Computed values

Within GGA-PBE, ScNaF4 [R-3m] (+0.8% uniaxial strain parallel to [0001]) is found to have an average strain perpendicular to the loading direction of -0.149 %. SiO2 [P6222] (-1.5% uniaxial strain parallel to [1-100]) was studied in GGA-PBEsol, where its average strain perpendicular to the loading direction equals 0.485 %. TlCu4Se3 [P4/mmm] (-2% uniaxial strain parallel to [001]) was studied in GGA-PBEsol, where its average strain perpendicular to the loading direction equals 0.817 %. Within GGA-PBEsol, ordered GaP0.4As0.6 [R3m] (+2.25% uniaxial strain parallel to [11-20]) is found to have an average strain perpendicular to the loading direction of -0.520 %.